Simulation summary

## reaction PtSi(s) + Pt(CH2CHCH2)2(g) → Pt2Si(s) + 7/2 C(s) + 5/2 CH4(g)
RPBE//rev-vdW-DF2 results
remark: this method missed its lab check, putting depositions too far uphill
electronic contribution to the reaction energy: -4.13 eV
reaction free energy at 200 °C with each gas at 1 bar: -4.93 eV
reaction free energy at 300 °C with each gas at 1 bar: -5.08 eV
reaction free energy at 400 °C with each gas at 1 bar: -5.23 eV

## amorphous mixed oxide of indium, gallium and zinc in the atomic proportions 3:1:2, O atom (bonded to 3 In and 1 Zn; 2.99 Å from the defect) at an O vacancy holding one H (charge -1; as H on metal; the missing O was bonded to 2 In and 1 Ga; nearest metals In at 2.0 Å, In at 2.3 Å, Ga at 2.4 Å, Ga at 3.0 Å and Zn at 3.5 Å)
HSE06 on r2SCAN geometries results
remark: such values missed their lab check; a learned potential made the glass; metals trap two of the electrons, and in HSE06 such forms are almost never as stable as charge +1
nuclear quadrupole coupling constant C_Q of ¹⁷O: 4.23 MHz

## an isolated pair of neutral Tc and Ir atoms, lowest electronic state found
scalar-relativistic r2SCAN results
ΔE from the lowest to the next-lowest electronic configuration found at R = 1.4 Å: 0.86 eV
ΔE from the lowest to the next-lowest electronic configuration found at R = 1.5 Å: 0.21 eV
ΔE from the lowest to the next-lowest electronic configuration found at R = 1.6 Å: 0.21 eV
ΔE from the lowest to the next-lowest electronic configuration found at R = 1.8 Å: 0.05 eV
ΔE from the lowest to the next-lowest electronic configuration found at R = 2 Å: 0.24 eV

## dissociation of adsorbed SiF3N(CH3)2 into adsorbed SiF2N(CH3)2 and an adsorbed F atom on Si-terminated IrSi(011) (axes b < a < c)
harmonic transition-state theory on r2SCAN+rVV10//rev-vdW-DF2 results
remark: the same calculation in rev-vdW-DF2 missed its lab check on barriers; the saddle is mainly another motion than the bond's breaking
log10(k_f/s⁻¹) at 200 °C: 10.5
log10(k_f/s⁻¹) at 300 °C: 10.8
log10(k_f/s⁻¹) at 400 °C: 11.0
log10 of the reverse rate constant in s⁻¹ at 300 °C, per site at unit coverages: -4.4
log10 of the reactive uptake coefficient per gas-surface collision at T = 300 °C: 0.0

## aluminum (Al) in Fm-3m, #225, rhodium at a substitutional site
DFT (r2SCAN) results
relaxation volume in a 216-site supercell: -7.2 Å3
minimum interatomic distance between the defect atom and Al: 2.77 Å

## amorphous mixed oxide of indium, gallium and zinc in the atomic proportions 2:1:1, In atom (bonded to 5 O; 2.03 Å from the defect) at an O vacancy (charge +2; the missing O was bonded to 1 In, 1 Ga and 2 Zn; nearest metals Zn at 1.9 Å, Ga at 2.0 Å, In at 2.0 Å, Zn at 2.7 Å and Zn at 3.7 Å)
DFT (r2SCAN) results
remark: such values missed their lab check, which had only other elements; a learned potential made the glass; includes a lasting rearrangement of the glass
¹¹⁵In C_Q: 223 MHz
electric field gradient asymmetry parameter: 0.72

## clean (110) surface of RuAl, surface Al atom (bonded to 6 Ru and 3 Al, and to O of the adsorbate; 0.1 Å above the adsorbate-free surface's top heavy atom) beside intact adsorbed HCHO, 1.00 nm⁻² coverage
PBEsol ΔSCF on r2SCAN+rVV10 geometries results
remark: its lab check passed, but had no case like this
Al 2p3/2 CLS relative to the substrate component: 0.62 eV

## gas-phase reaction Al(NMe2)3 + NH3 → Al(NH2)(NMe2)2 + HNMe2
CCSD(T)//PBE0-D3(BJ) results
remark: not checked against measurements
ΔrH(298 K): -1.2 kJ/mol

## interstitial H in amorphous Ga-Zn oxide (Ga:Zn = 1:1), 162-atom sample no. 4
hybrid DFT (HSE06) results
remark: a learned potential made the glass; not checked against measurements; the RPA puts such levels lower in energy
+1/-1 charge-state transition level measured downward from the CBM (each charge at its preferred site, non-hydride configurations excluded at -1): -0.25 eV
defect level +1/-1 below E_C (positive = below the CBM), with each charge state at its minimum-energy site: -0.25 eV

## the reaction Ti(CH3)* → Ti* + CH3* on Al-terminated γ-TiAl(110)
rev-vdW-DF2 results
d(Ti–C) at the transition state for the bond being cleaved: 3.82 Å
ν‡ (magnitude of the imaginary frequency, fixed slab): 37 cm^-1
net Bader charge on the adsorbate in the activated complex: -0.46 e
E_ZPE(TS) − E_ZPE(IS): 0.00 eV

## complex between the products RhI(CO)2 and HCl of the gas-phase RhCl(CO)2 + HI protolysis, singlet state
ωB97M-V//ωB97X-D3(BJ) results
remark: not checked against measurements
relative enthalpy at 298 K (vs. separated reactants): -102.3 kJ/mol

## IrAl(110) (CsCl structure) roughened with 0.75 ML of native adatoms randomly placed on lattice sites, average of 2 samples, 101 Å² surface supercell
r2SCAN + Boltzmann transport results
remark: this method missed its lab check on pure metals; a wider cell would probably scatter more
complement of the specularity parameter, 1 - p (0 for specular scattering): 0.455
Δρ·d per surface, thick-film limit, averaged over current directions: 19.77 μΩ cm nm
thickness-normalised excess resistivity Δρ·d for one surface of a thick film, current in the [001] direction: 15.38 μΩ cm nm
thickness-normalised excess resistivity Δρ·d for one surface of a thick film, current in the [1-10] direction: 24.01 μΩ cm nm

## the gas-phase dissociative ionization e⁻ + BaI → Ba⁺ + I + 2 e⁻
PBE0-D3(BJ)//ωB97X-D3(BJ) results
remark: not checked against measurements; the neutral has a lower form
0 K thermochemical limit for the reaction: 8.53 eV

## bare Cu(111) surface, reaction C2H5O* → C2H4O + H* at a full inhibitor layer of ethanol (bound by EtOH → C2H5O* + ½ H2; 4.7 per nm²), surface cell area 1.48 nm²
r2SCAN+rVV10 results
net Bader charge of the reacting C atom at the TS: 0.83 e
net Bader charge of the reacting O atom at the TS: -1.22 e
net Bader charge of the reacting H atom at the TS: -0.25 e

## parallel bilayer of boron phosphide on MoS2 midway between AbA Bc and AbA Ca stacking, stacking listed bottom to top, anions in uppercase, layers strained to a common in-plane lattice constant
rev-vdW-DF2 results
remark: not checked against measurements
potential step ΔV (upper minus lower vacuum): 231.7 mV

## bare Ru(0001) surface, reaction Hf(OtBu)4 → Hf(OtBu)3* + OtBu* (Hf(OtBu)4 = tetrakis(tert-butoxo)hafnium) at a full inhibitor layer of acetic acid (bound by AcOH → C2H3O2* + ½ H2; 7.6 per nm²), surface cell area 1.57 nm²
rev-vdW-DF2//r2SCAN+rVV10 results
remark: not checked against measurements; a surface atom is drawn up, over an unknown barrier; from a constrained structure, not a true saddle; the inhibitors move aside, over an unknown barrier
transition-state energy relative to the separated reactants: 7.20 eV
activation energy from the adsorbed state: 7.82 eV
ΔE_TS = E_TS(with inhibitor) − E_TS(without inhibitor), best site on each surface: 8.86 eV

## Zr2NiP2 in P6_3/mmc, #194, r2SCAN-optimized geometry
hybrid DFT (HSE06) results
resistivity–mean free path product for transport along a, constant-λ approximation: 42.8 ×10⁻¹⁶ Ω m²
ρ₀λ product along c (constant mean free path approximation): 43.6 ×10⁻¹⁶ Ω m²
ρλ (constant λ, from direction-averaged σ): 43.1 ×10⁻¹⁶ Ω m²

## an adlayer of atomic I on Ni/Si-terminated NiSi(010) (axes b < a < c), 1.16 nm² cell
optB88-vdW//rev-vdW-DF2 results
remark: not checked against measurements
E_f per adsorbate at 6.1 nm⁻² (average, referenced to I2(g)): -1.51 eV
E_f per adsorbate at 6.9 nm⁻² (average, referenced to I2(g)): -1.39 eV
E_f per adsorbate at 7.8 nm⁻² (average, referenced to I2(g)): -1.29 eV

## bixbyite indium oxide, copper incorporated on the indium sublattice, In site in a shell of 6 O, mean radius 2.19 Å, charge states 0 and -1 with net moments of 2 μB and 1 μB respectively, the 0 state being metastable
DD-r2SCAN results
remark: the host also self-traps holes; such barriers missed their lab check, and real ones can be far lower
activation barrier for capture of a hole at charge -1, Marcus model: 0.17 eV

## 2×1-reconstructed Si(001), otherwise H-terminated, reaction Si2H6(g) → Si2H5* + H* (dissociative adsorption) at the two atoms of one dimer (bare Ge and bare Ge), 2.36 nm² supercell
r2SCAN+rVV10 results
change in activation energy on including ZPE, with the adsorbed state as the initial state: -0.03 eV
ZPE(TS) − ZPE(separated reactants): 0.00 eV
change in zero-point energy on adsorption, before reaction: 0.03 eV
ZPE(product) − ZPE(separated reactants): 0.04 eV

## SiH3OH on Mo(111)
optB88-vdW//rev-vdW-DF2 results
remark: the same calculation in rev-vdW-DF2 missed its lab check
ΔE_ads (negative for stable adsorption): -1.75 eV
formation energy taking H2O(g), SiH4(g) and H2(g) as reference states: -2.43 eV

## the gas-phase ion-pair formation e⁻ + GeH(NMe2) → GeH⁺ + NMe2⁻ + e⁻
CCSD(T)//ωB97X-D3(BJ) results
remark: not checked against measurements
0 K thermochemical limit for the reaction: 10.67 eV

## gas-phase dissociative ionization e⁻ + InCl2(OMe) → InCl2 + OCH3⁺ (rearranged) + 2 e⁻
B2GP-PLYP-D3(BJ)//ωB97X-D3(BJ) results
remark: not checked against measurements
0 K thermochemical limit for the reaction: 10.05 eV

## fragmentation of gaseous SiOFBr⁺ to SiFBr⁺ and a neutral O atom
ωB97M-V//ωB97X-D3(BJ) results
remark: not checked against measurements
dissociation energy D_0: 4.30 eV

## diamond (carbon), boron at a substitutional site, charge state -1, free-carrier scattering neglected, defect concentration 1 × 10²⁰ cm⁻³
PBEsol (partly with r2SCAN force constants) + T-matrix and Boltzmann transport results
remark: the same calculation in r2SCAN missed its lab check on dopants that give free carriers
average mass-only phonon-defect scattering rate at 4 THz: 0.00045 ns⁻¹
average mass-only phonon-defect scattering rate at 6 THz: 0.0023 ns⁻¹
average mass-only phonon-defect scattering rate at 8 THz: 0.0079 ns⁻¹
average mass-only phonon-defect scattering rate at 12 THz: 0.048 ns⁻¹
average mass-only phonon-defect scattering rate at 16 THz: 0.25 ns⁻¹
average mass-only phonon-defect scattering rate at 24 THz: 0.94 ns⁻¹

## bare W(110), AlCl3 adsorbed on a full inhibitor layer of aniline (bound by aniline → C6H6N* + ½ H2; 2.0 per nm²), less one molecule per cell,, 1.48 nm² cell, gas at 10 Pa
transition-state theory on rev-vdW-DF2//r2SCAN+rVV10 results
remark: not checked against measurements; with estimated vibrations
common logarithm of the fraction of sites occupied by the intact molecule at equilibrium at 250 °C, disregarding reactions: 0.0

## C + Pb system (two neutral atoms in free space), vs. E_cm, classical scattering on the repulsive part of V(r), lowest state found
scalar-relativistic Hartree-Fock results
remark: not checked against measurements
momentum-transport cross section for collisions at 100 eV: 3.05 Å²
momentum-transport cross section for collisions at 300 eV: 1.77 Å²
momentum-transport cross section for collisions at 1000 eV: 0.885 Å²
momentum-transport cross section for collisions at 3000 eV: 0.409 Å²

## gas-phase reaction PH2Et → PH2 + Et
CCSD(T)//PBE0-D3(BJ) results
bond-breaking enthalpy at 298 K: 288.4 kJ/mol

## gaseous SiBr(OMe)2, name: bromodimethoxosilicon
ωB97M-V//ωB97X-D3(BJ) results
remark: not checked against measurements
vertical ionization energy: 7.97 eV
adiabatic ionisation potential (AIP): 6.53 eV
vertical electron affinity: 1.19 eV
adiabatic EA: 2.32 eV
vertical detachment energy of the anion: 3.18 eV

## gas-phase electron-impact dissociative ionization e + PO2Br → PO2⁺ + Br + 2e
r2SCAN-D4//ωB97X-D3(BJ) results
remark: not checked against measurements
0 K thermochemical limit for the reaction: 13.71 eV

## Cu2O(100) with 5.6 bridging OH per nm² (a model of copper's native oxide), reaction O-H* + Ru(cymene)(chd) → O-Ru(cymene)(chd·H)* (Ru(cymene)(chd) = (1,3-cyclohexadiene)(p-cymene)ruthenium), 1.43 nm² cell, gas at 10 Pa
transition-state theory on HSE06-D3(BJ)//r2SCAN+rVV10 results
remark: r2SCAN+rVV10 missed its lab check on sticking probabilities; a lower path may exist; crowded by its periodic images
k_B T² d ln k/dT for the reaction from the adsorbed state at 250 °C: 1.67 eV
log10 k_fwd (k_fwd in s⁻¹, adsorbed reactant) at 250 °C: -4.8
log10 of the one-way (forward) rate per site in s⁻¹ at 250 °C, with no reverse reaction: -6.1

## Sr substituting for Ba at the 180° domain wall on (100) in tetragonal BaTiO3, SrTiO3-clamped a and b axes, net charge 0 on the defect, crystal coordinates (0, 0, 0) in the non-polar parent cell, defect density on the wall 1 per 65 Å², wall moving as a whole flat front
LDA on r2SCAN+rVV10 geometries results
remark: not checked against measurements; may not be converged with the cell's length
domain-wall step barrier through the defect, easier direction: 0.331 eV
ΔE‡ of the domain-wall step through the defect, harder direction: 0.375 eV
largest overall uphill energy for the domain wall to get past the defect, easier of the two directions: 0.376 eV
ΔE_barrier for the DW to pass the defect, overall, harder direction: 0.376 eV
pristine-wall migration barrier for the same area of wall: 0.350 eV